First-principles data

PET-OMat-S (machine-learned potential) run on orthorhombic ZrGe3 (Cmcm), (001) face, film thickness 9.6 Å finished: surface energy per unit area = 0.94 J/m2
PET-OMat-S (machine-learned potential) run on orthorhombic ScHfNi (Pnma), (001) face, film thickness 7.6 Å finished: surface energy per unit area = 1.51 J/m2
MS-B86bl run on tetragonal MgHg2Zn2Se5 (I-4m2), (100) face, film thickness 4.2 Å (remark: doubtful: it includes the strain energy of another functional's geometry) finished: surface energy per unit area = 0.14 J/m2
r2SCAN meta-GGA run on SrNiSn3 (I4mm) finished: calculated band gap = 0.00 eV [lab value: band gap 0 eV (a metal, no gap)]
DFT-LDA run on rhombohedral SiSbTe3 (R-3), atomically thin sheet, 1-layer finished: ionization potential (IP) = 5.22 eV
HSE06 hybrid DFT run on ZnNbF6 (P312), neutral F vacancy, 24-atom cell (remark: doubtful: the run may have ended in a false, metastable or unconverged electronic or spin state) finished: DOS within ~0.4 eV of EF = 0.362 states/eV per atom
GGA-PBEsol run on rhombohedral Na2Li2PbSb2 (R-3m) finished: formation enthalpy = -0.42 eV atom⁻¹
r2SCAN meta-GGA run on monoclinic Hg2Zn8S2Te7Se (C2) finished: electron effective mass m* = 0.10 mₑ